Calculations on a neutral Fe-on-Rh antisite in Nb6FeRh (space group Pm-3) (32-atom cell) with r2SCAN yield a density of states within about 0.4 eV of the Fermi level of 0.757 states/eV per atom.

Calculations on a Zn-for-Ga substitution (9-fold site) in tetragonal Ga5Mn (space group I4/mcm) (1/20 substitution) with PBEsol yield a density of states within about 0.4 eV of the Fermi level of 0.623 states/eV per atom, a spin polarisation near the Fermi level of -15.85 %, a net spin moment of the cell of 5.901 μB and a largest spin moment on one atom of 1.552 μB.

Calculations on a Nb-for-Hf substitution in tetragonal InHfMg2 (space group P4/mmm) (1/8 substitution) with PBEsol yield a density of states within about 0.4 eV of the Fermi level of 0.443 states/eV per atom.

Calculations on Re substituting for Ni in Ni (space group Fm-3m) (1 in 27) with r²SCAN+rVV10 yield a density of states within about 0.4 eV of the Fermi level of 1.168 states/eV per atom, a spin polarisation near the Fermi level of -61.72 %, a net spin moment of the cell of 16.54 μB and a largest spin moment on one atom of 0.838 μB.